Relaxed structures from a DFT study of the reaction GeH3SiH3(g) + H* → GeH3* + SiH4(g) (exchange with a surface group; the molecule's Ge atom gives one of its own H atoms to the leaving group, and takes the surface's) at a surface Si atom on H-covered Si(001)-2×1

They can include metastable forms, forms that only their symmetry keeps from distorting, and reference structures, such as a clean host or a free molecule. Many lattices were held, and may come from another functional. Learned potentials proposed many of the starting structures, and made any amorphous part.

A slab (1 Ge, 54 H and 113 Si atoms), relaxed in r2SCAN+rVV10 with the first 64 atoms held:
168
Lattice="15.3748 0 0 0 15.3748 0 0 0 30" pbc="T T F"
H 1.922 0.789 6
H 5.766 0.789 6
H 9.609 0.789 6
H 13.453 0.789 6
H 1.922 3.055 6
H 5.766 3.055 6
H 9.609 3.055 6
H 13.453 3.055 6
H 1.922 4.633 6
H 5.766 4.633 6
H 9.609 4.633 6
H 13.453 4.633 6
H 1.922 6.899 6
H 5.766 6.899 6
H 9.609 6.899 6
H 13.453 6.899 6
H 1.922 8.476 6
H 5.766 8.476 6
H 9.609 8.476 6
H 13.453 8.476 6
H 1.922 10.742 6
H 5.766 10.742 6
H 9.609 10.742 6
H 13.453 10.742 6
H 1.922 12.32 6
H 5.766 12.32 6
H 9.609 12.32 6
H 13.453 12.32 6
H 1.922 14.586 6
H 5.766 14.586 6
H 9.609 14.586 6
H 13.453 14.586 6
Si 1.922 1.922 6.968
Si 5.766 1.922 6.968
Si 9.609 1.922 6.968
Si 13.453 1.922 6.968
Si 1.922 5.766 6.968
Si 5.766 5.766 6.968
Si 9.609 5.766 6.968
Si 13.453 5.766 6.968
Si 1.922 9.609 6.968
Si 5.766 9.609 6.968
Si 9.609 9.609 6.968
Si 13.453 9.609 6.968
Si 1.922 13.453 6.968
Si 5.766 13.453 6.968
Si 9.609 13.453 6.968
Si 13.453 13.453 6.968
Si 0 1.922 8.327
Si 3.844 1.922 8.327
Si 7.687 1.922 8.327
Si 11.531 1.922 8.327
Si 0 5.766 8.327
Si 3.844 5.766 8.327
Si 7.687 5.766 8.327
Si 11.531 5.766 8.327
Si 0 9.609 8.327
Si 3.844 9.609 8.327
Si 7.687 9.609 8.327
Si 11.531 9.609 8.327
Si 0 13.453 8.327
Si 3.844 13.453 8.327
Si 7.687 13.453 8.327
Si 11.531 13.453 8.327
Si 3.876 0 9.681
Si 7.655 0 9.682
Si 11.563 0 9.682
Si 15.341 0 9.682
Si 3.877 3.843 9.681
Si 7.654 3.844 9.682
Si 11.563 3.843 9.681
Si 15.342 3.843 9.681
Si 3.876 7.688 9.682
Si 7.654 7.688 9.683
Si 11.564 7.687 9.682
Si 15.343 7.688 9.683
Si 3.877 11.53 9.682
Si 7.654 11.531 9.683
Si 11.565 11.532 9.68
Si 15.343 11.531 9.682
Si 1.921 0.001 10.952
Si 9.609 0 10.954
Si 1.922 3.841 10.951
Si 9.609 3.842 10.952
Si 1.922 7.689 10.956
Si 9.609 7.687 10.954
Si 1.923 11.529 10.955
Si 9.611 11.533 10.95
Si 5.765 0 11.121
Si 13.452 0 11.122
Si 5.765 3.843 11.122
Si 13.452 3.841 11.119
Si 5.764 7.688 11.123
Si 13.453 7.688 11.122
Si 5.765 11.529 11.124
Si 13.454 11.532 11.121
Si 1.92 1.921 12.268
Si 9.608 1.922 12.267
Si 1.922 5.763 12.263
Si 9.608 5.763 12.266
Si 1.924 9.609 12.276
Si 9.611 9.612 12.263
Si 1.921 13.454 12.263
Si 9.609 13.452 12.268
Si 5.764 1.921 12.523
Si 13.451 1.921 12.523
Si 5.763 5.766 12.523
Si 13.451 5.763 12.518
Si 5.762 9.608 12.528
Si 13.454 9.611 12.523
Si 5.765 13.453 12.522
Si 13.451 13.453 12.521
Si 0.108 1.921 13.761
Si 3.732 1.921 13.761
Si 7.796 1.921 13.759
Si 11.419 1.922 13.761
Si 0.108 5.761 13.751
Si 3.731 5.764 13.759
Si 7.796 5.765 13.759
Si 11.421 5.762 13.757
Si 0.108 9.611 13.766
Si 3.734 9.609 13.776
Si 7.801 9.609 13.754
Si 11.422 9.611 13.757
Si 0.109 13.454 13.755
Si 3.732 13.454 13.756
Si 7.796 13.452 13.76
Si 11.42 13.452 13.762
Si 8.404 -0.001 14.977
Si 10.811 0 14.978
Si 0.716 3.845 14.977
Si 3.123 3.843 14.978
Si 8.403 3.843 14.978
Si 10.811 3.843 14.979
Si 0.707 7.679 14.974
Si 3.115 7.679 14.981
Si 8.406 7.688 14.976
Si 10.812 7.686 14.968
Si 0.714 11.538 14.98
Si 3.123 11.539 14.983
Si 8.404 11.529 14.977
Si 10.811 11.53 14.98
Si 0.717 15.373 14.976
Si 3.124 15.373 14.977
H 7.87 -0.001 16.371
H 11.344 0.001 16.373
H 0.181 3.849 16.371
H 3.656 3.844 16.372
H 7.867 3.838 16.372
H 11.345 3.844 16.373
H 0.156 7.66 16.36
H 3.646 7.657 16.377
H 11.337 7.688 16.366
H 7.868 11.531 16.37
H 11.343 11.527 16.375
H 0.169 11.554 16.369
H 3.664 11.559 16.374
H 0.183 15.37 16.37
H 3.658 15.368 16.372
Ge 7.612 7.748 17.209
H 6.098 7.958 17.249
H 1.875 9.659 17.322
H 7.941 6.448 17.945
H 8.276 8.902 17.96
Si 2.179 9.182 18.691
H 1.749 7.771 18.821
H 3.636 9.287 18.936
H 1.447 10.021 19.668

A slab (1 Ge, 54 H and 113 Si atoms), relaxed in r2SCAN+rVV10 with the first 64 atoms held:
168
Lattice="15.3748 0 0 0 15.3748 0 0 0 30" pbc="T T F"
H 1.922 0.789 6
H 5.766 0.789 6
H 9.609 0.789 6
H 13.453 0.789 6
H 1.922 3.055 6
H 5.766 3.055 6
H 9.609 3.055 6
H 13.453 3.055 6
H 1.922 4.633 6
H 5.766 4.633 6
H 9.609 4.633 6
H 13.453 4.633 6
H 1.922 6.899 6
H 5.766 6.899 6
H 9.609 6.899 6
H 13.453 6.899 6
H 1.922 8.476 6
H 5.766 8.476 6
H 9.609 8.476 6
H 13.453 8.476 6
H 1.922 10.742 6
H 5.766 10.742 6
H 9.609 10.742 6
H 13.453 10.742 6
H 1.922 12.32 6
H 5.766 12.32 6
H 9.609 12.32 6
H 13.453 12.32 6
H 1.922 14.586 6
H 5.766 14.586 6
H 9.609 14.586 6
H 13.453 14.586 6
Si 1.922 1.922 6.968
Si 5.766 1.922 6.968
Si 9.609 1.922 6.968
Si 13.453 1.922 6.968
Si 1.922 5.766 6.968
Si 5.766 5.766 6.968
Si 9.609 5.766 6.968
Si 13.453 5.766 6.968
Si 1.922 9.609 6.968
Si 5.766 9.609 6.968
Si 9.609 9.609 6.968
Si 13.453 9.609 6.968
Si 1.922 13.453 6.968
Si 5.766 13.453 6.968
Si 9.609 13.453 6.968
Si 13.453 13.453 6.968
Si 0 1.922 8.327
Si 3.844 1.922 8.327
Si 7.687 1.922 8.327
Si 11.531 1.922 8.327
Si 0 5.766 8.327
Si 3.844 5.766 8.327
Si 7.687 5.766 8.327
Si 11.531 5.766 8.327
Si 0 9.609 8.327
Si 3.844 9.609 8.327
Si 7.687 9.609 8.327
Si 11.531 9.609 8.327
Si 0 13.453 8.327
Si 3.844 13.453 8.327
Si 7.687 13.453 8.327
Si 11.531 13.453 8.327
Si 3.877 0 9.683
Si 7.654 0 9.683
Si 11.563 0 9.682
Si 15.342 0 9.682
Si 3.878 3.844 9.683
Si 7.653 3.844 9.683
Si 11.562 3.843 9.681
Si 15.343 3.843 9.681
Si 3.878 7.687 9.684
Si 7.653 7.687 9.684
Si 11.562 7.687 9.682
Si 15.343 7.687 9.682
Si 3.878 11.531 9.683
Si 7.653 11.531 9.683
Si 11.563 11.532 9.68
Si 15.343 11.532 9.68
Si 1.922 -0.001 10.953
Si 9.609 0 10.954
Si 1.923 3.843 10.953
Si 9.608 3.843 10.954
Si 1.923 7.686 10.955
Si 9.608 7.687 10.955
Si 1.923 11.532 10.952
Si 9.608 11.531 10.952
Si 5.766 0 11.125
Si 13.453 0 11.12
Si 5.765 3.846 11.128
Si 13.453 3.839 11.115
Si 5.765 7.686 11.128
Si 13.452 7.687 11.118
Si 5.766 11.529 11.127
Si 13.453 11.536 11.115
Si 1.922 1.921 12.267
Si 9.609 1.922 12.268
Si 1.923 5.763 12.269
Si 9.606 5.764 12.269
Si 1.921 9.61 12.266
Si 9.606 9.611 12.267
Si 1.922 13.452 12.267
Si 9.609 13.453 12.267
Si 5.765 1.922 12.527
Si 13.453 1.92 12.52
Si 5.765 5.768 12.534
Si 13.452 5.759 12.51
Si 5.764 9.606 12.532
Si 13.452 9.615 12.509
Si 5.766 13.452 12.526
Si 13.453 13.454 12.52
Si 0.101 5.758 13.75
Si 0.101 9.615 13.748
Si 11.427 9.615 13.749
Si 0.109 1.92 13.758
Si 3.732 1.922 13.762
Si 7.799 1.922 13.763
Si 11.423 1.921 13.759
Si 3.73 5.764 13.772
Si 7.799 5.764 13.772
Si 11.427 5.759 13.75
Si 3.729 9.61 13.768
Si 7.799 9.61 13.769
Si 0.108 13.453 13.758
Si 3.732 13.452 13.762
Si 7.799 13.452 13.762
Si 11.423 13.453 13.758
Si 0.716 -0.001 14.977
Si 3.123 -0.001 14.979
Si 8.408 -0.001 14.979
Si 10.815 0 14.977
Si 0.712 3.842 14.976
Si 3.119 3.84 14.984
Si 8.411 3.841 14.984
Si 10.818 3.843 14.977
Si 0.686 7.687 14.96
Si 3.084 7.688 14.966
Si 8.443 7.688 14.967
Si 10.842 7.688 14.961
Si 0.712 11.53 14.975
Si 3.119 11.532 14.982
Si 8.411 11.533 14.982
Si 10.818 11.531 14.976
H 5.767 9.351 16.306
H 0.181 -0.002 16.37
H 3.656 -0.001 16.373
H 11.35 0 16.371
H 0.174 3.844 16.368
H 3.646 3.833 16.38
H 7.885 3.833 16.38
H 11.355 3.846 16.369
H 5.758 5.911 16.399
H 0.159 7.687 16.357
H 3.552 7.692 16.383
H 7.973 7.692 16.384
H 11.369 7.689 16.357
H 0.174 11.528 16.368
H 3.648 11.539 16.377
H 7.881 11.538 16.378
H 11.355 11.528 16.369
H 7.875 15.373 16.374
Si 5.748 8.886 17.718
Ge 5.751 6.512 17.808
H 4.53 9.424 18.373
H 6.944 9.43 18.408
H 4.509 5.984 18.527
H 6.987 5.987 18.538

A slab (1 Ge, 54 H and 113 Si atoms), relaxed in r2SCAN+rVV10 with the first 64 atoms held:
168
Lattice="15.3748 0 0 0 15.3748 0 0 0 30" pbc="T T F"
H 1.922 0.789 6
H 5.766 0.789 6
H 9.609 0.789 6
H 13.453 0.789 6
H 1.922 3.055 6
H 5.766 3.055 6
H 9.609 3.055 6
H 13.453 3.055 6
H 1.922 4.633 6
H 5.766 4.633 6
H 9.609 4.633 6
H 13.453 4.633 6
H 1.922 6.899 6
H 5.766 6.899 6
H 9.609 6.899 6
H 13.453 6.899 6
H 1.922 8.476 6
H 5.766 8.476 6
H 9.609 8.476 6
H 13.453 8.476 6
H 1.922 10.742 6
H 5.766 10.742 6
H 9.609 10.742 6
H 13.453 10.742 6
H 1.922 12.32 6
H 5.766 12.32 6
H 9.609 12.32 6
H 13.453 12.32 6
H 1.922 14.586 6
H 5.766 14.586 6
H 9.609 14.586 6
H 13.453 14.586 6
Si 1.922 1.922 6.968
Si 5.766 1.922 6.968
Si 9.609 1.922 6.968
Si 13.453 1.922 6.968
Si 1.922 5.766 6.968
Si 5.766 5.766 6.968
Si 9.609 5.766 6.968
Si 13.453 5.766 6.968
Si 1.922 9.609 6.968
Si 5.766 9.609 6.968
Si 9.609 9.609 6.968
Si 13.453 9.609 6.968
Si 1.922 13.453 6.968
Si 5.766 13.453 6.968
Si 9.609 13.453 6.968
Si 13.453 13.453 6.968
Si 0 1.922 8.327
Si 3.844 1.922 8.327
Si 7.687 1.922 8.327
Si 11.531 1.922 8.327
Si 0 5.766 8.327
Si 3.844 5.766 8.327
Si 7.687 5.766 8.327
Si 11.531 5.766 8.327
Si 0 9.609 8.327
Si 3.844 9.609 8.327
Si 7.687 9.609 8.327
Si 11.531 9.609 8.327
Si 0 13.453 8.327
Si 3.844 13.453 8.327
Si 7.687 13.453 8.327
Si 11.531 13.453 8.327
Si 3.876 0 9.682
Si 7.654 0 9.682
Si 11.565 -0.001 9.68
Si 15.343 0 9.682
Si 3.877 3.844 9.683
Si 7.654 3.844 9.683
Si 11.563 3.844 9.683
Si 15.342 3.844 9.683
Si 3.877 7.687 9.683
Si 7.654 7.687 9.683
Si 11.563 7.687 9.682
Si 15.342 7.687 9.682
Si 3.876 11.531 9.681
Si 7.655 11.531 9.682
Si 11.566 11.532 9.68
Si 15.342 11.531 9.682
Si 1.922 0 10.954
Si 1.922 3.845 10.955
Si 9.609 3.845 10.955
Si 1.922 7.686 10.954
Si 9.608 7.684 10.955
Si 1.922 11.531 10.953
Si 9.611 11.532 10.95
Si 9.611 15.372 10.95
Si 5.765 -0.001 11.122
Si 5.765 3.845 11.124
Si 13.452 3.844 11.122
Si 5.765 7.684 11.124
Si 13.452 7.687 11.121
Si 5.765 11.531 11.121
Si 13.453 11.531 11.121
Si 13.453 15.373 11.12
Si 1.922 1.922 12.267
Si 9.613 1.919 12.262
Si 1.924 5.766 12.271
Si 9.605 5.765 12.275
Si 1.921 9.609 12.266
Si 9.612 9.611 12.261
Si 1.922 13.452 12.268
Si 9.61 13.452 12.267
Si 5.763 1.921 12.521
Si 13.453 1.92 12.519
Si 5.765 5.764 12.531
Si 13.451 5.766 12.522
Si 5.763 9.609 12.52
Si 13.452 9.61 12.521
Si 5.765 13.452 12.523
Si 13.453 13.452 12.522
Si 7.799 1.916 13.749
Si 7.798 9.613 13.748
Si 0.108 1.92 13.758
Si 3.733 1.922 13.762
Si 11.424 1.92 13.757
Si 0.107 5.766 13.759
Si 3.734 5.766 13.769
Si 7.793 5.764 13.776
Si 11.421 5.767 13.764
Si 0.109 9.609 13.758
Si 3.733 9.609 13.76
Si 11.421 9.61 13.758
Si 0.11 13.452 13.76
Si 3.733 13.452 13.761
Si 7.797 13.452 13.76
Si 11.421 13.452 13.76
Si 0.717 -0.001 14.977
Si 3.125 -0.001 14.979
Si 8.406 0 14.975
Si 10.814 0 14.976
Si 0.711 3.843 14.974
Si 3.116 3.842 14.979
Si 8.415 3.83 14.97
Si 10.819 3.84 14.976
Si 0.714 7.688 14.977
Si 3.122 7.69 14.981
Si 8.408 7.699 14.971
Si 10.814 7.691 14.98
Si 0.717 11.53 14.977
Si 3.125 11.53 14.978
Si 8.405 11.529 14.975
Si 10.813 11.53 14.977
H 0.182 0 16.371
H 3.658 0 16.373
H 7.871 0.005 16.369
H 11.347 0.002 16.371
H 0.178 3.842 16.369
H 3.633 3.836 16.379
H 7.891 3.782 16.365
H 11.349 3.836 16.372
H 0.178 7.689 16.37
H 3.649 7.698 16.378
H 7.865 7.744 16.36
H 11.344 7.695 16.375
H 0.183 11.53 16.371
H 3.658 11.53 16.372
H 7.868 11.524 16.368
H 11.346 11.529 16.372
H 5.875 5.769 16.471
H 9.249 5.681 17.831
Si 6 5.38 17.9
H 5.827 3.912 18.012
H 4.919 6.048 18.668
Ge 8.103 6.013 18.787
H 8.154 7.512 19.074
H 8.356 5.27 20.1

A slab (1 Ge, 54 H and 113 Si atoms), relaxed in r2SCAN+rVV10 with the first 64 atoms held:
168
Lattice="15.3748 0 0 0 15.3748 0 0 0 30" pbc="T T F"
H 1.922 0.789 6
H 5.766 0.789 6
H 9.609 0.789 6
H 13.453 0.789 6
H 1.922 3.055 6
H 5.766 3.055 6
H 9.609 3.055 6
H 13.453 3.055 6
H 1.922 4.633 6
H 5.766 4.633 6
H 9.609 4.633 6
H 13.453 4.633 6
H 1.922 6.899 6
H 5.766 6.899 6
H 9.609 6.899 6
H 13.453 6.899 6
H 1.922 8.476 6
H 5.766 8.476 6
H 9.609 8.476 6
H 13.453 8.476 6
H 1.922 10.742 6
H 5.766 10.742 6
H 9.609 10.742 6
H 13.453 10.742 6
H 1.922 12.32 6
H 5.766 12.32 6
H 9.609 12.32 6
H 13.453 12.32 6
H 1.922 14.586 6
H 5.766 14.586 6
H 9.609 14.586 6
H 13.453 14.586 6
Si 1.922 1.922 6.968
Si 5.766 1.922 6.968
Si 9.609 1.922 6.968
Si 13.453 1.922 6.968
Si 1.922 5.766 6.968
Si 5.766 5.766 6.968
Si 9.609 5.766 6.968
Si 13.453 5.766 6.968
Si 1.922 9.609 6.968
Si 5.766 9.609 6.968
Si 9.609 9.609 6.968
Si 13.453 9.609 6.968
Si 1.922 13.453 6.968
Si 5.766 13.453 6.968
Si 9.609 13.453 6.968
Si 13.453 13.453 6.968
Si 0 1.922 8.327
Si 3.844 1.922 8.327
Si 7.687 1.922 8.327
Si 11.531 1.922 8.327
Si 0 5.766 8.327
Si 3.844 5.766 8.327
Si 7.687 5.766 8.327
Si 11.531 5.766 8.327
Si 0 9.609 8.327
Si 3.844 9.609 8.327
Si 7.687 9.609 8.327
Si 11.531 9.609 8.327
Si 0 13.453 8.327
Si 3.844 13.453 8.327
Si 7.687 13.453 8.327
Si 11.531 13.453 8.327
Si 3.877 0 9.682
Si 7.654 0 9.682
Si 11.564 0 9.682
Si 15.342 0 9.682
Si 3.876 3.844 9.682
Si 7.654 3.844 9.681
Si 11.564 3.843 9.681
Si 15.342 3.844 9.682
Si 3.877 7.687 9.682
Si 7.655 7.687 9.682
Si 11.564 7.687 9.682
Si 15.342 7.687 9.682
Si 3.877 11.531 9.682
Si 7.654 11.531 9.682
Si 11.565 11.531 9.681
Si 15.342 11.531 9.682
Si 1.922 0 10.953
Si 9.609 0 10.953
Si 1.922 3.844 10.954
Si 9.609 3.842 10.952
Si 1.922 7.687 10.954
Si 9.609 7.687 10.955
Si 1.922 11.531 10.954
Si 9.61 11.532 10.952
Si 5.766 0 11.122
Si 13.453 0 11.122
Si 5.765 3.843 11.122
Si 13.453 3.843 11.122
Si 5.766 7.687 11.122
Si 13.453 7.687 11.122
Si 5.766 11.531 11.122
Si 13.453 11.531 11.122
Si 1.922 1.922 12.267
Si 9.609 1.921 12.266
Si 1.922 5.765 12.268
Si 9.609 5.763 12.266
Si 1.921 9.609 12.268
Si 9.609 9.612 12.267
Si 1.922 13.453 12.268
Si 9.61 13.453 12.266
Si 5.766 1.921 12.523
Si 13.452 1.921 12.522
Si 5.765 5.764 12.523
Si 13.453 5.765 12.522
Si 5.765 9.609 12.523
Si 13.453 9.61 12.523
Si 5.766 13.452 12.523
Si 13.453 13.453 12.522
Si 0.11 1.921 13.759
Si 3.734 1.922 13.76
Si 7.798 1.922 13.76
Si 11.421 1.922 13.759
Si 0.109 5.765 13.76
Si 3.734 5.765 13.761
Si 7.798 5.762 13.759
Si 11.42 5.762 13.759
Si 0.109 9.609 13.761
Si 3.734 9.609 13.76
Si 7.798 9.612 13.759
Si 11.421 9.612 13.76
Si 0.11 13.453 13.76
Si 3.734 13.453 13.76
Si 7.798 13.452 13.759
Si 11.421 13.452 13.76
Si 0.718 0 14.978
Si 3.125 0 14.978
Si 8.406 -0.001 14.977
Si 10.814 0 14.977
Si 0.718 3.843 14.977
Si 3.125 3.843 14.978
Si 8.405 3.842 14.982
Si 10.813 3.842 14.981
Si 0.718 7.687 14.978
Si 3.126 7.687 14.979
Si 8.403 7.686 14.971
Si 10.814 7.687 14.971
Si 0.718 11.531 14.978
Si 3.126 11.531 14.978
Si 8.406 11.532 14.981
Si 10.813 11.532 14.982
H 0.184 0 16.372
H 3.659 0 16.372
H 7.872 -0.001 16.371
H 11.347 0.001 16.371
H 0.184 3.843 16.371
H 3.658 3.842 16.372
H 7.866 3.838 16.373
H 11.355 3.838 16.371
H 0.184 7.686 16.372
H 3.66 7.687 16.372
H 7.846 7.687 16.355
H 11.371 7.686 16.356
H 0.186 11.532 16.372
H 3.659 11.531 16.372
H 7.865 11.537 16.372
H 11.353 11.538 16.373
H 9.74 5.809 17.619
H 9.541 9.527 17.565
Ge 9.278 6.59 18.85
Si 10 8.842 18.8
H 7.754 6.506 18.912
H 11.48 8.911 18.865
H 9.435 9.555 19.974
H 9.84 5.889 20.087

A slab (1 Ge, 50 H and 112 Si atoms), relaxed in r2SCAN+rVV10 with the first 64 atoms held:
163
Lattice="15.3748 0 0 0 15.3748 0 0 0 30" pbc="T T F"
H 1.922 0.789 6
H 5.766 0.789 6
H 9.609 0.789 6
H 13.453 0.789 6
H 1.922 3.055 6
H 5.766 3.055 6
H 9.609 3.055 6
H 13.453 3.055 6
H 1.922 4.633 6
H 5.766 4.633 6
H 9.609 4.633 6
H 13.453 4.633 6
H 1.922 6.899 6
H 5.766 6.899 6
H 9.609 6.899 6
H 13.453 6.899 6
H 1.922 8.476 6
H 5.766 8.476 6
H 9.609 8.476 6
H 13.453 8.476 6
H 1.922 10.742 6
H 5.766 10.742 6
H 9.609 10.742 6
H 13.453 10.742 6
H 1.922 12.32 6
H 5.766 12.32 6
H 9.609 12.32 6
H 13.453 12.32 6
H 1.922 14.586 6
H 5.766 14.586 6
H 9.609 14.586 6
H 13.453 14.586 6
Si 1.922 1.922 6.968
Si 5.766 1.922 6.968
Si 9.609 1.922 6.968
Si 13.453 1.922 6.968
Si 1.922 5.766 6.968
Si 5.766 5.766 6.968
Si 9.609 5.766 6.968
Si 13.453 5.766 6.968
Si 1.922 9.609 6.968
Si 5.766 9.609 6.968
Si 9.609 9.609 6.968
Si 13.453 9.609 6.968
Si 1.922 13.453 6.968
Si 5.766 13.453 6.968
Si 9.609 13.453 6.968
Si 13.453 13.453 6.968
Si 0 1.922 8.327
Si 3.844 1.922 8.327
Si 7.687 1.922 8.327
Si 11.531 1.922 8.327
Si 0 5.766 8.327
Si 3.844 5.766 8.327
Si 7.687 5.766 8.327
Si 11.531 5.766 8.327
Si 0 9.609 8.327
Si 3.844 9.609 8.327
Si 7.687 9.609 8.327
Si 11.531 9.609 8.327
Si 0 13.453 8.327
Si 3.844 13.453 8.327
Si 7.687 13.453 8.327
Si 11.531 13.453 8.327
Si 3.876 0 9.682
Si 7.655 0 9.682
Si 11.564 0 9.682
Si 15.342 0 9.682
Si 3.877 3.844 9.682
Si 7.654 3.844 9.682
Si 11.564 3.843 9.681
Si 15.342 3.844 9.682
Si 3.876 7.687 9.682
Si 7.654 7.687 9.682
Si 11.564 7.687 9.682
Si 15.342 7.687 9.682
Si 3.877 11.531 9.682
Si 7.655 11.531 9.682
Si 11.566 11.532 9.68
Si 15.343 11.531 9.682
Si 1.922 -0.001 10.954
Si 9.61 0 10.954
Si 1.922 3.844 10.954
Si 9.609 3.842 10.952
Si 1.922 7.687 10.954
Si 9.609 7.687 10.954
Si 1.923 11.53 10.953
Si 9.611 11.532 10.95
Si 5.765 0 11.122
Si 13.453 -0.001 11.122
Si 5.766 3.844 11.122
Si 13.452 3.842 11.121
Si 5.765 7.686 11.122
Si 13.452 7.687 11.122
Si 5.766 11.53 11.122
Si 13.453 11.532 11.12
Si 1.921 1.922 12.267
Si 9.608 1.922 12.267
Si 1.921 5.765 12.268
Si 9.608 5.764 12.266
Si 1.922 9.608 12.268
Si 9.611 9.611 12.263
Si 1.921 13.451 12.268
Si 9.61 13.452 12.267
Si 5.764 1.922 12.522
Si 13.452 1.921 12.523
Si 5.764 5.766 12.524
Si 13.451 5.763 12.521
Si 5.765 9.607 12.524
Si 13.452 9.611 12.52
Si 5.765 13.452 12.522
Si 13.452 13.452 12.523
Si 0.109 1.921 13.76
Si 3.733 1.921 13.76
Si 7.796 1.921 13.759
Si 11.42 1.922 13.761
Si 0.107 5.763 13.759
Si 3.732 5.765 13.762
Si 7.797 5.766 13.76
Si 11.42 5.762 13.758
Si 0.108 9.61 13.757
Si 3.734 9.607 13.763
Si 7.8 9.609 13.754
Si 11.42 9.612 13.758
Si 0.109 13.451 13.76
Si 3.733 13.451 13.76
Si 7.797 13.451 13.758
Si 11.42 13.452 13.761
Si 0.718 -0.001 14.977
Si 3.125 -0.001 14.977
Si 8.404 -0.001 14.976
Si 10.812 -0.001 14.977
Si 0.717 3.843 14.977
Si 3.125 3.843 14.979
Si 8.402 3.842 14.978
Si 10.81 3.843 14.979
Si 0.711 7.687 14.974
Si 3.118 7.686 14.979
Si 8.405 7.689 14.98
Si 10.812 7.687 14.969
Si 0.718 11.529 14.978
Si 3.125 11.53 14.979
Si 8.403 11.53 14.977
Si 10.81 11.531 14.98
H 0.184 -0.002 16.371
H 3.659 -0.001 16.371
H 11.345 0.001 16.372
H 0.182 3.843 16.371
H 3.659 3.843 16.373
H 7.867 3.835 16.371
H 11.344 3.845 16.373
H 0.178 7.686 16.368
H 3.637 7.685 16.378
H 11.34 7.687 16.366
H 0.183 11.529 16.371
H 3.659 11.531 16.373
H 7.863 11.532 16.368
H 11.344 11.528 16.374
H 7.87 15.372 16.37
Ge 7.6 7.734 17.211
H 6.083 7.921 17.24
H 7.941 6.431 17.936
H 8.243 8.891 17.975
